Calculated properties

1. Ga1 In3 S1 Se2 Te1 [P31m, no. 157]: r2SCAN+D4 (remark: doubtful: it includes the strain energy of another functional's geometry) energy of mixing ΔE_mix (reference states: In3GaSe2S2 and In3GaSe2Te2, both in space group P3m1) -3.029 meV atom⁻¹